{"compound": "TMS-functionalized α-cristobalite SiO2(101) with 2.4 O-TMS and 2.4 OH per nm²", "system": "surface C atom (bonded to 3 H, and to O of the adsorbate; 1.3 Å below the adsorbate-free surface's top heavy atom) beside reacted RuO4 (turned into CH3O4Ru (with CH3 from the slab, on Si)), adsorbate coverage of 0.61 per nm²", "method": "r²SCAN ΔSCF on r²SCAN+rVV10 geometries", "remark": "its lab check passed, but had no case like this; one of several forms of this termination; other products may be lower", "core-level C 1s binding energy (from the vacuum level of the adsorbate-free surface, calibrated to one measured line) [eV]": 291.19}
{"compound": "the gas-phase dissociative electron attachment e⁻ + RuH2Cl2 → RuHCl2⁻ + H", "method": "B2GP-PLYP-D3(BJ)//ωB97X-D3(BJ)", "remark": "not checked against measurements", "thermochemical threshold energy at 0 K [eV]": -0.10}
{"compound": "F_O defect in amorphous InGaZnO4 with a low mass density of 5.24 g cm⁻³", "system": "O site, originally CN = 4 with r(O–Zn) = 2.02, 2.04 Å and r(O–In) = 2.22, 2.23 Å, EC − EF = 0, w.r.t. ½F2 and ½O2", "method": "DFT (r2SCAN)", "remark": "a learned potential made the glass; not checked against measurements; one site in one model", "formation energy (charge +1) [eV]": -1.19}
{"compound": "(In, Ta) co-doped monoclinic HfO2 (P21/c) with 12.5% In and 12.5% Ta on the cation sites", "system": "cell and ions relaxed to zero stress, single Hf24In4Ta4O64 SQS cell", "method": "DFT-PBEsol", "remark": "not checked against measurements", "energy relative to the polar Pca21 phase [meV per formula unit]": -47.1}